At the PET-OMat-S (machine-learned potential) level, Zr2AlN in P6_3/mmc shows a cell volume per atom of 16.6 Å³ per atom.

At the PBE+D3(BJ) level, In4BP5 in Cm shows an average electron effective mass of 0.31 m_e.

According to GGA-PBE, ZrGa2-type TiAl2 (ε_[010] = -2%, uniaxial) has a first-shell Al bond distance (max.) of 2.878 Å and an average lateral strain of 0.493 %.

According to GGA-PBEsol, CuGaCr2Se6 in R3 (ε_[0001] = +0.5%, uniaxial) has a magnetic moment of 0.44 Bohr magnetons per atom.

According to MACE-MPA-0 (machine-learned potential), Cd3In2GeO8 in Cm (ε_[100] = -3%, uniaxial) has a ΔE vs. the undeformed cell of 5.572 meV/atom and a longitudinal stress in uniaxial tension (+) or compression (−) of -4.115 GPa.

At the GGA-PBE level, GaAl3N4 in Pm (Pm-type order, 42% pairs of dissimilar atoms) (remark: doubtful: it includes the strain energy of another functional's geometry) shows an energy relative to the Pm ordering with 33% unlike pairs of 0.146 meV/atom.

According to GGA-PBEsol, GeSiN2O in Cc ((010) in-plane biaxial strain of -3%) (remark: doubtful) has a ΔE vs. the undeformed cell of 19.33 meV/atom.

According to rev-vdW-DF2, SnCdO2 in Cm (keeping the SnGeO2 lattice) has an average electron effective mass of 0.81 m_e.